{"compound": "hafnium disulfide", "system": "two-dimensional structure", "method": "PBE0@PBE", "theoretical largest gap near E_F [eV]": 2.939, "theoretical HOMO-LUMO energy gap ΔE_HL [eV]": 2.939}